Computed values

## reaction H2* → 2 H* on Al-terminated RuAl(100) precovered with 7.4 Al per nm², slab area 1.07 × 10⁻¹⁴ cm² per cell
optB88-vdW//rev-vdW-DF2 results
remark: the same calculation in rev-vdW-DF2 missed its lab check on clean surfaces' barriers; a stray imaginary mode, so a lower structure may lie near
energy barrier for the surface reaction from the adsorbed initial state: 0.78 eV

## Pt in place of one Cu atom 3.5 Å below the Al-terminated θ-CuAl2(001) surface
BEEF-vdW on rescaled rev-vdW-DF2 geometries results
remark: the same calculation in rev-vdW-DF2 missed its lab check on pure metals
substitution energy of Pt for Cu relative to bulk Pt and bulk Cu: -1.74 eV

## SiHMe3 adsorbed on hydroxylated anatase TiO2(001), with 4.7 terminal OH per nm², intact molecule, surface coverage 0.78 nm^-2
r2SCAN+rVV10 results
remark: not checked against measurements; the real surface's reconstruction is left out
binding energy to the surface (negative if bound): -0.48 eV

## bare tungsten(110), triethylaluminium adsorbed on a full inhibitor layer of (dimethylamino)trimethylsilane (bound by SiMe3(NMe2) → SiC5H14N* + ½ H2; 2.0 per nm²), less one molecule per cell,, 1.48 nm² of surface per supercell
transition-state theory on rev-vdW-DF2//r2SCAN+rVV10 results
remark: not checked against measurements; with estimated vibrations
molecular desorption activation energy from the local Arrhenius slope at 250 °C: 2.29 eV
log10 k_des (k_des in s⁻¹) for desorption of the intact molecule at 150 °C: -6.8
log10 k_des (k_des in s⁻¹) for desorption of the intact molecule at 250 °C: -1.6
log10 k_des (k_des in s⁻¹) for desorption of the intact molecule at 350 °C: 1.9

## bare NiSi (010) substrate (Pnma axes, b < a, c), O atom (bonded to C) of intact adsorbed CO2, areal coverage of 0.89 per square nanometer
RPBE ΔSCF on r2SCAN+rVV10 geometries results
remark: its lab check passed, but had no case like this; the thin slab distorts; the surface is metastable, as it has a lower form
Fermi-referenced O 1s XPS binding energy calibrated to a single measured peak: 530.58 eV

## extra molybdenum atom in amorphous SiO2 with an OH content of one group per six Si atoms, mean of per-cell minimum-energy sites
r2SCAN meta-GGA results
remark: not checked against measurements; the glass is a bond-switching model
(3+/2+) defect level above the top of the valence band: 0.42 eV
(2+/+) defect level above the top of the valence band: 1.66 eV
(+/0) defect level above the top of the valence band: 3.16 eV

## zinc-blende CdTe in F-43m, cubic, Zn incorporated on the Cd sublattice, charge q = 0, n_def = 1×10²⁰ cm⁻³
PBEsol (partly with r2SCAN force constants) + T-matrix and Boltzmann transport results
remark: the same calculation in r2SCAN missed its lab check; a lower structure may have been missed; this charge state may not be the stable one
average defect scattering rate of 0.5 THz phonons from the force-constant difference alone: 0.092 ns⁻¹
average defect scattering rate of 1 THz phonons from the force-constant difference alone: 7.4 ns⁻¹
average defect scattering rate of 1.5 THz phonons from the force-constant difference alone: 23 ns⁻¹

## bixbyite In2O3 in Ia-3, Fe on In's site, in its lowest form at each charge
r2SCAN meta-GGA results
remark: the supercell may bias an open shell's anisotropy; not checked against measurements
lowest principal value of the elastic dipole tensor for q = +1, EF = E_VBM (positive = expansive): -11.8 eV
elastic dipole P_mid (intermediate eigenvalue, positive for outward expansion of the crystal), charge +1, EF = VBM: -8.3 eV
highest elastic dipole principal value for the defect with charge +1, Fermi level at the top of the valence band (expansion positive): -4.6 eV